First-principles data

When AlPdSr2 (space group R3m) is calculated with DFT-PBEsol, the near-Fermi-level density of states (DOS, window half-width ≈ 0.2 eV) is 0.811 states/eV per atom and the mean Fermi velocity ⟨v_F⟩ is 3.998 10⁵ m/s.
We ran DFT-PBEsol on the Al6Cu3Sr2(10-10) surface (space group P-62m) (20.1-Å-thick slab) (remark: doubtful) and found that its near-Fermi-level density of states (DOS, window half-width ≈ 0.2 eV) is 0.362 states/eV per atom.
We ran DFT (r2SCAN) on SrPt2InSb (space group P21/m) and found that its near-Fermi-level density of states (DOS, window half-width ≈ 0.2 eV) is 0.502 states/eV per atom.
When Fe2Y3B2N3 (space group I4/mmm) is calculated with DFT-PBEsol, the near-Fermi-level density of states (DOS, window half-width ≈ 0.2 eV) is 0.257 states/eV per atom, the electron spin polarization in an energy window around E_F is -29.67 %, the VRH shear modulus G is 115.9 GPa, the Young's modulus E in the Hill approximation is 290.9 GPa, the stiffness matrix element C11 is 311.5 GPa and the stiffness matrix element C12 is 178.0 GPa.
When Cu4Ni (space group I4/mmm) is calculated with r2SCAN+rVV10, the near-Fermi-level density of states (DOS, window half-width ≈ 0.2 eV) is 0.476 states/eV per atom.
We ran DFT (r2SCAN) on the AlNiRuNb(100) surface (space group I-4m2) (6.0-Å-thick slab) and found that its near-Fermi-level density of states (DOS, window half-width ≈ 0.2 eV) is 0.739 states/eV per atom.
When the Mo5Nb2Ta(100) surface (space group I4/mmm) (11.2-Å-thick slab) is calculated with DFT-PBEsol, the near-Fermi-level density of states (DOS, window half-width ≈ 0.2 eV) is 0.756 states/eV per atom.
We ran DFT (r2SCAN) on a (110) film of Pt2YCa (slab thickness of about 10 Å, indexed in the ordered cell, Ca atoms nearest the surface replaced with Cd) (remark: doubtful) and found that its near-Fermi-level density of states (DOS, window half-width ≈ 0.2 eV) is 0.430 states/eV per atom.
When the NiCaSb2(100) surface (space group P4/nmm) (10.8-Å-thick slab) is calculated with mBEEF (remark: doubtful), the near-Fermi-level density of states (DOS, window half-width ≈ 0.2 eV) is 0.625 states/eV per atom.
When the Ta2TiGe2(100) surface (space group P4/mbm) (13.4-Å-thick slab) is calculated with DFT (r2SCAN), the near-Fermi-level density of states (DOS, window half-width ≈ 0.2 eV) is 0.561 states/eV per atom.
We ran hybrid DFT (HSE06) on Mo3Ti4 (space group R-3m) and found that its near-Fermi-level density of states (DOS, window half-width ≈ 0.2 eV) is 0.957 states/eV per atom.
When Ga4ZnMg5 (space group P4/mmm) is calculated with r2SCAN+SOC, the near-Fermi-level density of states (DOS, window half-width ≈ 0.2 eV) is 0.310 states/eV per atom.
We ran DFT (r2SCAN) on the GaZr2Y(110) surface (space group Cmcm) (12.5-Å-thick slab) and found that its near-Fermi-level density of states (DOS, window half-width ≈ 0.2 eV) is 1.019 states/eV per atom.
When the AlZn2Mg2(100) surface (space group P4/mbm) (6.6-Å-thick slab) is calculated with N12 (remark: doubtful), the near-Fermi-level density of states (DOS, window half-width ≈ 0.2 eV) is 0.482 states/eV per atom.
We ran DFT-PBEsol on the Al4Ti2Hf(101) surface (space group I4/mmm) (8.3-Å-thick slab) and found that its near-Fermi-level density of states (DOS, window half-width ≈ 0.2 eV) is 0.833 states/eV per atom.
When the In2Ba4O(001) surface (space group I4_1/amd) (7.6-Å-thick slab) is calculated with DFT (r2SCAN), the near-Fermi-level density of states (DOS, window half-width ≈ 0.2 eV) is 0.951 states/eV per atom.
When the Ni2Fe(001) surface (space group Cmcm) (3.5-Å-thick slab) is calculated with DFT-PBEsol, the near-Fermi-level density of states (DOS, window half-width ≈ 0.2 eV) is 1.224 states/eV per atom, the electron spin polarization in an energy window around E_F is -65.81 % and the max. atomic spin moment m_s is 2.915 μ_B.
We ran DFT (LDA) on a sheet of SnMnS4 (space group P2/m) (2 ML) and found that its near-Fermi-level density of states (DOS, window half-width ≈ 0.2 eV) is 0.253 states/eV per atom, its electron spin polarization in an energy window around E_F is 13.30 % and its max. atomic spin moment m_s is 2.808 μ_B.
We ran DFT (r2SCAN) on the Ta3HfC2As2(11-20) surface (space group P3m1) (5.0-Å-thick slab) and found that its near-Fermi-level density of states (DOS, window half-width ≈ 0.2 eV) is 0.485 states/eV per atom.
When the NbTiZr2N4(11-20) surface (space group P-6m2) (7.6-Å-thick slab) is calculated with hybrid DFT (HSE06), the near-Fermi-level density of states (DOS, window half-width ≈ 0.2 eV) is 0.295 states/eV per atom.
When the Ni2CeSi2(100) surface (space group I4/mmm) (6.0-Å-thick slab) is calculated with PBEsol+SOC, the near-Fermi-level density of states (DOS, window half-width ≈ 0.2 eV) is 1.748 states/eV per atom, the max. atomic spin moment m_s is 0.615 μ_B and the maximum magnitude of the site-projected orbital moment is 0.596 μ_B.
When Al5Ni2PtCo2 (space group P4/mmm) is calculated with vdW-DF2, the near-Fermi-level density of states (DOS, window half-width ≈ 0.2 eV) is 0.455 states/eV per atom.
We ran WC on the Fe2Mg(10-10) surface (space group P6_3/mmc) (8.3-Å-thick slab) and found that its near-Fermi-level density of states (DOS, window half-width ≈ 0.2 eV) is 0.930 states/eV per atom, its electron spin polarization in an energy window around E_F is -46.12 % and its max. atomic spin moment m_s is 2.910 μ_B.
We ran DFT (r2SCAN) on a (110) film of AlMg2Ca3 (with a thickness of about 11 Å) and found that its near-Fermi-level density of states (DOS, window half-width ≈ 0.2 eV) is 0.778 states/eV per atom.